When triclinic copper(I) selenide (P-1) (spin polarization neglected) is calculated with r2SCAN+rVV10, the volumetric mass density is 7.05 g/cm³ and the atomisation energy per atom is 3.77 eV atom⁻¹. In the lab, Cu2Se (phase not stated) shows a cohesive energy of 3.34 eV per atom (heats of formation). In the lab, Cu2Se (α, Fm-3m) shows a density of 6.8 g/cm³.
When orthorhombic NaCaSb (Pnma) is calculated with r2SCAN, the relative energy of the half-Heusler phase is 6 meV/atom.
We ran r2SCAN on tetragonal NdZr₃Ta₂ (P4/nmm) (remark: 4f moments left out) and found that its net spin moment is 0.00 μB per atom.
When 2H-barium manganite (P6₃/mmc) is calculated with r2SCAN+U, the compression modulus is 93 GPa.